Calculated properties

At the LAK on r2SCAN geometries level, an O atom (bonded to 1 In and 3 Zn; 3.28 Å from the defect) at an O vacancy holding one H (charge +1; as H on metal; the missing O was bonded to 1 In, 1 Ga and 2 Zn; nearest metals Zn at 1.6 Å, In at 2.2 Å, Zn at 2.6 Å, Ga at 3.1 Å and In at 3.4 Å) in amorphous InGaZnO$_{4}$ quenched at 270 K/ps (remark: such values missed their lab check; a learned potential made the glass; includes a lasting rearrangement of the glass) shows a quadrupole coupling C_Q of ¹⁷O of 2.00 MHz.